formula	symmetry	case	functional	remark	result
Al2OTe2	Imm2	-	r2SCAN meta-GGA	-	hole effective mass (harmonic mean over directions) 1.310 m0; polycrystalline shear modulus in the Voigt-Reuss-Hill approximation 15.32 GPa; Young's modulus E in the Hill approximation 36.47 GPa; Poisson's ratio (Voigt–Reuss–Hill average) 0.190; longitudinal sound velocity v$_{l}$ (polycrystalline) 3.267 km s⁻¹
BaSr$_{3}$SeTe$_{3}$	Amm2	-2% biaxial strain in the (010) plane	GLLB-SC	-	hole effective mass (harmonic mean over directions) 0.496 m0
InAl2P3	C2/m	at 1.5 GPa	SCAN	doubtful	hole effective mass (harmonic mean over directions) 0.364 m0
LiHfIrSn	F-43m	-	mTASK	-	hole effective mass (harmonic mean over directions) 0.582 m0
CoRh$_{3}$Sb$_{4}$P$_{4}$	P1	on the lattice of CoRh3As4P4	DFT (PBEsol)	-	hole effective mass (harmonic mean over directions) 0.382 m0
SiO$_{2}$	P1	+2% uniaxial strain along [100]	GLLB-SC	doubtful	hole effective mass (harmonic mean over directions) 5.212 m0
Cu1 K4 Rb1 Sb2	R-3m	-	DFT (PBEsol)	-	hole effective mass (harmonic mean over directions) 0.848 m0; polycrystalline shear modulus in the Voigt-Reuss-Hill approximation 5.53 GPa; Young's modulus E in the Hill approximation 14.98 GPa; single-crystal elastic constant C11 33.26 GPa; single-crystal elastic constant C12 12.48 GPa
Pb$_{4}$SrTe$_{5}$	R$\bar{3}$m	+0.8% biaxial strain in the (0001) plane	r2SCAN meta-GGA	-	hole effective mass (harmonic mean over directions) 0.200 m0; strain energy E$_{s}$ 0.812 meV per atom; average in-plane normal stress (+ tensile, − compressive) 0.468 GPa
NaAuH$_{2}$S$_{2}$	Pm	on the lattice of NaAgH2S2	r2SCAN meta-GGA	-	hole effective mass (harmonic mean over directions) 1.298 m0
Ag$_{3}$InP$_{2}$O$_{8}$	C2/m	-	mBJ	doubtful	hole effective mass (harmonic mean over directions) 4.375 m0
Mo$_{2}$Se$_{3}$Te	R3m	-	DFT-LDA	-	hole effective mass (harmonic mean over directions) 1.170 m0
Ag$_{3}$TaSeTe$_{3}$	R3m	-	MVS	-	hole effective mass (harmonic mean over directions) 0.498 m0
SnGe$_{5}$N$_{8}$	F$\bar{4}$3m	-	MVS	-	hole effective mass (harmonic mean over directions) 0.931 m0
LaYAl$_{2}$O$_{6}$	P4/mmm	-	DFT (PBEsol)	doubtful	hole effective mass (harmonic mean over directions) 0.836 m0
Sn$_{2}$S$_{3}$Se	P3m1	+1% biaxial strain in the (0001) plane	r2SCAN+D3(BJ)	-	hole effective mass (harmonic mean over directions) 0.545 m0; strain energy E$_{s}$ 2.094 meV per atom; average in-plane normal stress (+ tensile, − compressive) 1.463 GPa
Al$_{4}$CO$_{4}$	Cmc2$_{1}$	+0.5% uniaxial strain along [001]	r2SCAN meta-GGA	doubtful	hole effective mass (harmonic mean over directions) 5.267 m0